- hexagonal Ta5N6 (space group P63/mcm), Zr interstitial migration: r²SCAN Bader charge on Zr in the most stable configuration 2.25 e, magnetic moment of Zr in the lowest-energy state 0 μB, defect relaxation volume in the ground state 11.5 Å3, minimum Zr-N distance in the ground state 2.12 Å
- cubic Y2O3 (space group Ia-3), Ge on Y's site next to Zr on Y's site, charge -2, on the Y site with 6 O at 2.25 to 2.33 Å and the Y site with 6 O at 2.28 Å, atom: Zr with 6 O at 1.97 to 2.26 Å, part of the defect: r²SCAN ground-state Bader charge of Zr 2.61 e
- am-Al2O3 with a surface OH concentration of 7.2 per nm², Zr atom (in C11H24N3Zr; bonded to 3 N and 5 C, and to O of the surface) of reacted ZrCp(NMe2)3 (turned into C11H24N3Zr (with H from the slab, on O)), surface concentration Γ = 0.45 nm⁻²: r2SCAN on r2SCAN+rVV10 geometries (remark: one small patch, and a learned potential made the glass; the surface is metastable, as it has a lower form; other products may be lower) ground-state Bader charge of Zr 2.33 e, Bader charge of Zr with the core hole (hole charge included) 2.21 e, Bader electrons gained by the adsorbate upon core-hole creation (overestimates the charge transfer) 0.16
- monoclinic HfO2 (space group P21/c), Ba on Hf's site next to Zr on Hf's site, charge -2, atom: Zr with 7 O at 1.93 to 2.28 Å, part of the defect: r²SCAN ground-state Bader charge of Zr 2.62 e
- monoclinic ZrO2 (space group P21/c), F on O's site next to Si on Zr's site, charge -1, on the O site with 4 Zr at 2.15 to 2.27 Å: r²SCAN Bader atomic charge at a single Zr site (distance to defect centre: 4.0 Å) 2.63 e, Bader atomic charge at a single Zr site (distance to defect centre: 4.1 Å) 2.65 e, Bader atomic charge at a single O site (distance to defect centre: 4.9 Å) -1.36 e, Bader atomic charge at a single O site (distance to defect centre: 5.3 Å) -1.30 e